First-principles data

## AlN(10-10) (clean surface), surface Al atom (bonded to 3 N, and to Cl of the adsorbate; level with the adsorbate-free surface's top heavy atom) beside reacted SiH2Cl2 (split into ClH2Si (on Al and N) and Cl (on Al)), adsorbed at an areal density of 1.08/nm²
r2SCAN+rVV10 results
remark: other products may be lower
shortest Al-N bond distance: 1.84 angstrom
largest bonded Al–N distance: 1.96 angstrom
interatomic distance of the Al-Cl bond (substrate to adsorbate): 2.18 angstrom